Computed values

gas-phase silylation Ru(EtCp)2 + SiH4 → Ru(EtCp)(SiH3) + EtCpH, EtCpH: 1-ethylcyclopentadiene; transition-state theory with Eckart tunneling on ωB97M-V//ωB97X-D3(BJ) (remark: not checked against measurements; in ωB97M-V at 300 °C it's limited by the products' separation, so only an upper bound); base-10 logarithm of the high-pressure-limit probability of reaction per collision at 100 °C: -38.7; base-10 logarithm of the high-pressure-limit probability of reaction per collision at 200 °C: -29.8; base-10 logarithm of the high-pressure-limit probability of reaction per collision at 300 °C: -24.0; base-10 logarithm of the high-pressure-limit probability of reaction per collision at 400 °C: -19.9
the gas-phase abstraction CuCl + H → Cu + HCl; transition-state theory with Eckart tunneling on ωB97M-V//ωB97X-D3(BJ) (remark: not checked against measurements; in ωB97M-V at 300 °C it's limited by collisions, so only an upper bound; overstated, as the saddle lies below the reactants); base-10 logarithm of the high-pressure-limit probability of reaction per collision at 100 °C: 0.0; base-10 logarithm of the high-pressure-limit probability of reaction per collision at 200 °C: 0.0; base-10 logarithm of the high-pressure-limit probability of reaction per collision at 300 °C: -0.1; base-10 logarithm of the high-pressure-limit probability of reaction per collision at 400 °C: -0.1
gas-phase silylation reaction SiCl₄ + SiH₂Cl₂ → SiHCl₂SiCl₃ + HCl; transition-state theory with Eckart tunneling on ωB97M-V//ωB97X-D3(BJ) (remark: not checked against measurements); base-10 logarithm of the high-pressure-limit probability of reaction per collision at 100 °C: -44.3; base-10 logarithm of the high-pressure-limit probability of reaction per collision at 200 °C: -35.9; base-10 logarithm of the high-pressure-limit probability of reaction per collision at 300 °C: -30.5; base-10 logarithm of the high-pressure-limit probability of reaction per collision at 400 °C: -26.6
gas-phase ligand exchange Ta((CH3)3CN)(N(CH3)2)3 + AlH3 → TaH((CH3)3CN)(N(CH3)2)2 + AlH2(N(CH3)2); transition-state theory with Eckart tunneling on ωB97M-V//ωB97X-D3(BJ) (remark: not checked against measurements; in ωB97M-V at 300 °C it's limited by collisions, so only an upper bound; overstated, as the saddle lies below the reactants; the pair may be trapped as a complex); base-10 logarithm of the high-pressure-limit probability of reaction per collision at 100 °C: 0.0; base-10 logarithm of the high-pressure-limit probability of reaction per collision at 200 °C: 0.0; base-10 logarithm of the high-pressure-limit probability of reaction per collision at 300 °C: 0.0; base-10 logarithm of the high-pressure-limit probability of reaction per collision at 400 °C: 0.0